We ran rVV10 on TaPtSe₃Te (space group Cm, No. 8) (ε_biax = -1.2% in the (100) plane) (remark: without LO-TO splitting) and found that its highest optical phonon frequency at Γ is 247 cm^-1. When LaMoN3 (space group Pmc21) (+1.6% uniaxial strain along [010]) is calculated with r²SCAN (remark: without LO-TO splitting), the highest optical phonon frequency at Γ is 929 cm^-1. When SrSn₄Se₅ (space group Immm, No. 71) (uniaxially strained by -3% along [010]) is calculated with PET-OMAD-S (machine-learned potential) (remark: without LO-TO splitting), the highest optical phonon frequency at Γ is 218 cm^-1. We ran HSE on SrCa₂F₆ (space group P3̄1m, No. 162) (ε_biax = +0.8% in the (0001) plane) (remark: without LO-TO splitting) and found that its highest optical phonon frequency at Γ is 382 cm^-1.